Simulation summary

| Crystal | System | Method | Remark | Minimum removal energy over the sites sampled, any ligands coming from the surface [eV] |
|---|---|---|---|---|
| Br-substituted, initially bare wurtzite ZnO(10-10) (0.7 O nm⁻² removed, 2 Br added per O removed) | removal of one surface atom as ZnBr2(g), 1.34 nm² cell | r2SCAN+rVV10 | not checked against measurements; an upper bound | 3.85 |
| initially clean Ir(111) after adsorption of 5.2 F atoms per nm² | removal of one surface atom as IrF(g), 0.76 nm² cell | RPBE//r2SCAN+rVV10 | not checked against measurements; an upper bound | 6.51 |
| AlN(0001), with NH2 on three in four of the top Al atoms and NH3 on the rest, after replacing 9.0 NH2 per nm² by Br | removal of one surface atom as AlBr3(g), 1.00 nm² cell | HSE06//r2SCAN+rVV10 | not checked against measurements; a rebuilt layer, which a real surface needn't reach; an upper bound; the polar slab has an unscreened field | 0.31 |
| initially bare Si(111), with adatoms and rest atoms (2×2), after adsorbing 7.8 H per nm² | removal of one surface atom as SiH(g), 1.53 nm² cell | HSE06//r2SCAN+rVV10 | not checked against measurements; a rebuilt layer, which a real surface needn't reach; an upper bound | 5.58 |
| clean RuAl(110) surface after uptake of 4.0 I atoms/nm² | removal of one surface atom as Ru(g), 1.00 nm² cell | r2SCAN+rVV10 | not checked against measurements; an upper bound; r2SCAN+rVV10's magnetism here may be an artefact | 7.47 |
| α-SiO2(0001) (quartz, bare siloxane termination + 7.0 adsorbed HCl per nm²) | removal of one surface atom as SiCl4(g), 1.44 nm² cell | r2SCAN+rVV10 | not checked against measurements; a rebuilt layer, which a real surface needn't reach; an upper bound | 2.82 |
| restructured a-Al2O3 with OH groups after adsorption of 3.6 HCl molecules per nm² | removal of one surface atom as AlCl3(g), 1.11 nm² cell | HSE06//r2SCAN+rVV10 | not checked against measurements; a rebuilt layer, which a real surface needn't reach; an upper bound; one patch of a glass that a learned potential made | 2.62 |
| single-layer MoS2 with 1.4 adsorbed H atoms per nm² | removal of one surface atom as SH(g), 1.40 nm² cell | rev-vdW-DF2//r2SCAN+rVV10 | not checked against measurements; an upper bound | 2.94 |
| NH2/NH-terminated a-Si3N4 with 5.2 HCl/nm² adsorbed (rearranged structure) | removal of one surface atom as NH3(g), 1.16 nm² cell | RPBE//r2SCAN+rVV10 | not checked against measurements; a rebuilt layer, which a real surface needn't reach; an upper bound; one patch of a glass that a learned potential made | 0.88 |
| initially bare Si0.5Ge0.5(100), with buckled dimers (p(2×2)), after adsorbing 3.3 HF per nm² | removal of one surface atom as GeH(g), 1.23 nm² cell | HSE06//r2SCAN+rVV10 | not checked against measurements; an upper bound; one random arrangement of the alloy | 5.71 |
| clean (100) surface of cubic TaN after uptake of 15.6 Cl atoms/nm² | removal of one surface atom as TaCl(g), 0.77 nm² cell | rev-vdW-DF2//r2SCAN+rVV10 | not checked against measurements; a rebuilt layer, which a real surface needn't reach; an upper bound; r2SCAN+rVV10's magnetism here may be an artefact; the slab may be too thin; the starting surface has a lower form | 8.10 |
| restructured surface of fluorine-containing amorphous HfO2 following exchange of 0.8 oxygen atoms per nm² for 2 F apiece | removal of one surface atom as HfF4(g), 1.20 nm² cell | rev-vdW-DF2//r2SCAN+rVV10 | not checked against measurements; an upper bound; one patch of a glass that a learned potential made | 3.74 |
| hydroxylated monoclinic ZrO2(-111), with 4.5 bridging OH per nm², after replacing 4.5 OH per nm² by Cl | removal of one surface atom as ZrCl4(g), 1.33 nm² cell | RPBE//r2SCAN+rVV10 | not checked against measurements; an upper bound | 4.18 |
| initially bare CoSi2(111), ending in a Si-Co-Si trilayer, after adsorbing 8.2 H per nm² | removal of one surface atom as Co(g), 1.10 nm² cell | rev-vdW-DF2//r2SCAN+rVV10 | not checked against measurements; an upper bound | 7.15 |
| adsorbate-free Ag(111) | removal of one surface atom as Ag(g), 0.86 nm² cell | r2SCAN+rVV10 | not checked against measurements; an upper bound | 3.88 |
| initially bare TiN(111), ending in Ti, after replacing 6.5 N per nm² by 3 Cl each | removal of one surface atom as TiCl(g), 0.93 nm² cell | rev-vdW-DF2//r2SCAN+rVV10 | not checked against measurements; a rebuilt layer, which a real surface needn't reach; an upper bound; r2SCAN+rVV10's magnetism here may be an artefact; the slab may be too thin | 5.13 |
| hydroxylated β-Ga2O3(010) surface (initially 5.8 terminal OH nm⁻² and 5.8 bridging OH nm⁻²) at an adsorbed HCl coverage of 2.9 nm⁻² | removal of one surface atom as H2O(g), 1.37 nm² cell | RPBE//r2SCAN+rVV10 | not checked against measurements; an upper bound | -0.13 |
| initially clean Cu(100) after adsorption of 3.9 Cl atoms per nm² | removal of one surface atom as Cu(g), 1.01 nm² cell | rev-vdW-DF2//r2SCAN+rVV10 | not checked against measurements; an upper bound | 3.88 |
| initially clean Ru(0001) after adsorption of 15.9 F atoms per nm² | removal of one surface atom as RuF4(g), 0.76 nm² cell | rev-vdW-DF2//r2SCAN+rVV10 | not checked against measurements; an upper bound | 2.34 |
| anatase TiO2(101), initially without adsorbates, modified by swapping 2.6 O per square nanometre for 2 F apiece | removal of one surface atom as TiF4(g), 1.16 nm² cell | RPBE//r2SCAN+rVV10 | not checked against measurements; an upper bound | 1.22 |
| HF/GaN(10-10) (6.1 molecules nm⁻² adsorbed on the clean surface) | removal of one surface atom as GaF3(g), 0.99 nm² cell | r2SCAN+rVV10 | not checked against measurements; an upper bound | 7.24 |
| adsorbate-free Ni(110) | removal of one surface atom as Ni(g), 0.68 nm² cell | rev-vdW-DF2//r2SCAN+rVV10 | not checked against measurements; an upper bound; its electronic state is in doubt | 5.25 |
| initially clean Ge(100)-p(2×2) with buckled dimers after adsorption of 7.8 H atoms per nm² | removal of one surface atom as GeH2(g), 1.28 nm² cell | r2SCAN+rVV10 | not checked against measurements; a rebuilt layer, which a real surface needn't reach; an upper bound | 3.99 |
| hydroxylated rutile SnO2(110), with 4.7 terminal OH and 4.7 bridging OH per nm², after adsorbing 4.7 HF per nm² | removal of one surface atom as H2O(g), 1.29 nm² cell | rev-vdW-DF2//r2SCAN+rVV10 | not checked against measurements; an upper bound; sensitive to the slab's thickness | 0.91 |